According to PBEsol+DMFT, Ba<sub>2</sub>CrNbSO<sub>5</sub> (I4mm) (remark: not the ground state) has a largest persistent d-electron local moment in the paramagnet of 2.957 μB and a largest instantaneous d-electron local moment of 3.120 μB.
According to PBEsol+DMFT, Rh<sub>2</sub>ZnAl (P4/mmm) has a largest persistent d-electron local moment in the paramagnet of 0.017 μB, a largest instantaneous d-electron local moment of 1.094 μB and a quasiparticle mass renormalisation of 1.104.
According to PBEsol+DMFT, Mn7S3Te4 (Imm2) (remark: not the ground state) has a largest persistent d-electron local moment in the paramagnet of 4.570 μB and a largest instantaneous d-electron local moment of 4.608 μB.
At the PBEsol+DMFT level, ZnHgTi2O6 (R3) (-1.2% uniaxial strain along [0001]) shows a largest persistent d-electron local moment in the paramagnet of 0.045 μB and a largest instantaneous d-electron local moment of 1.173 μB.